DFT results

We ran LDA on HfSi₂GeO₈ (P1̄, triclinic) and found that its computed smallest direct gap is 2.677 eV.
We ran GW (G0W0@PBE) on the hafnium tin sulfide HfSnS₄ (Pc, monoclinic) and found that its computed smallest direct gap is 1.066 eV.
When Ag3NbS4 (P-43m) is calculated with HSE03, the computed smallest direct gap is 2.673 eV.
We ran HSE06 on 6H-silicon carbide (P6₃mc, hexagonal) (input structure in space group P63mc) and found that its computed smallest direct gap is 4.161 eV. As measured, SiC (3C, F-43m) has a smallest direct gap of 5.8 eV (X5v-X1c critical point transition, assigned with band calculation, reflectivity).
We ran HSEsol on diamond-cubic germanium (Fd3̄m, cubic) and found that its computed smallest direct gap is 0.193 eV.
When cubic PbTiO3 (Pm-3m) is calculated with GW (G0W0@PBEsol) (remark: doubtful: the step to a band edge, which was taken from another method's bands, may not hold here), the computed smallest direct gap is 3.063 eV.
We ran r²SCAN on the tantalum niobium vanadium oxide TaNbV₂O₁₀ (Pm, monoclinic) (biaxially strained by -2.4% in the (100) plane) and found that its computed smallest direct gap is 2.523 eV.
When monoclinic potassium hexabromostannate (biaxially strained by -1.5% in the (001) plane) is calculated with vdW-DF-C09, the computed smallest direct gap is 1.690 eV.